| crystal | space group | system | theory | remark | maximum zone-center phonon frequency (no LO-TO splitting) [1/cm] |
|---|---|---|---|---|---|
| MgZn<sub>4</sub>Se<sub>5</sub> | I-4m2 | - | DFT-r2SCAN | without LO-TO splitting | 338 |
| Cu3Au-type NbIr<sub>3</sub> | - | at 2 GPa | DFT-r2SCAN | without LO-TO splitting | 172 |
| Cd<sub>3</sub>BAsO<sub>3</sub> | P6<sub>3</sub>/mmc | - | SevenNet-l3i5 (machine-learned potential) | without LO-TO splitting | 1153 |
| AcScSeO6 | P312 | - | SevenNet-0+D3(BJ) (machine-learned potential) | without LO-TO splitting | 634 |